Computed values

A (100)-oriented surface of CdHfAs$_2$O$_8$ (space group I-4m2, no. 119) (film thickness 3.4 Å) was studied in GGA-PBEsol, where its surface energy equals 0.69 J/m².

Within GGA-PBEsol, a (010)-oriented surface of ordered Cd$_{0.2}$Zn$_{0.8}$S$_{0.8}$Te$_{0.2}$ (space group R3m, no. 160) (film thickness 6.0 Å) (remark: doubtful: it includes the strain energy of another functional's geometry) is found to have a surface energy of 0.44 J/m².

Within DFT-LDA, a (001)-oriented surface of SnTe$_2$ (space group Pa-3, no. 205) (film thickness 3.7 Å) (remark: doubtful: it includes the strain energy of another functional's geometry) is found to have a surface energy of 0.37 J/m².

The (001) surface of rock-salt MgS (space group Fm-3m) (12.9 Å film) was studied in MACE-MPA-0 (machine-learned potential), where its surface energy equals 0.38 J/m².

The (11-20) surface of Pb5S4Se (space group R-3m) (8.4 Å film) was studied in PET-OMat-S (machine-learned potential), where its surface energy equals 0.24 J/m².

Within SevenNet-0+D3(BJ) (machine-learned potential), a (0001)-oriented surface of SnO$_2$ (space group P3$_2$21, no. 154) (film thickness 10.4 Å) is found to have a surface energy of 0.88 J/m².

A (11-20)-oriented surface of PdAg$_3$ (space group P-6m2, no. 187) (film thickness 8.4 Å) was studied in MACE-MPA-0 (machine-learned potential), where its surface energy equals 0.99 J/m².

A (001)-oriented surface of ordered FeGe$_{0.5}$Si$_{0.5}$ (space group P2$_1$, no. 4) (film thickness 4.5 Å) was studied in MACE-MPA-0 (machine-learned potential), where its surface energy equals 1.77 J/m².